Computed values

At the PBE0-D3(BJ)/SMD//B3LYP-D4 level, the process H₂O + SiHCl(SiH₃)₂ → HCl + SiH(OH)(SiH₃)₂ in the aqueous phase (1 M in pure H2O, no dissociation, no explicit solvent waters) (remark: checked against only a few measurements) shows a Gibbs energy of reaction at 25 °C of 21.3 kJ/mol.
According to RPBE//rev-vdW-DF2, acac loss from adsorbed SiCl₂OC(CH₃)(CHC(CH₃)(O)), giving acac* + SiCl₂*, on Ni/Si-terminated NiSi(111) (acac: acetylacetonate) (remark: not checked against measurements; the surface itself rearranges) has a reaction energy (each species adsorbed separately) of -0.34 eV.